Computed values

When O-vacancy defect near the interface of an amorphous HfO2 film on amorphous InGaZn4O7 (distance to interface 2 = 2.0 Å, in a-InGaZn4O7, nearest neighbors 1 × Ga, 1 × In, 2 × Zn) is calculated with TASK (remark: one site in one model; shallow levels aren't counted; the defect moves or rebonds away from this site; includes a wider rearrangement of the stack; a lower structure may be missing), the stable charge with the Fermi level at the VBM of amorphous InGaZn4O7 is 2 e and the stable charge with the Fermi level at the CBM of amorphous InGaZn4O7 is 0.00 e.